Computed values

Y6Pd5Ga (Cmmm) by r2SCAN meta-GGA → formation energy per atom -0.8 eV/atom
SrCaZrTiO₆ (F4̄3m) by r2SCAN meta-GGA → formation energy per atom -3.4 eV/atom
BaSb₂Cl₁₂ (P1) by r2SCAN+rVV10 → formation energy per atom -1.3 eV/atom
Li₂CuRhO₄ (P2/m) by r2SCAN meta-GGA → formation energy per atom -1.4 eV/atom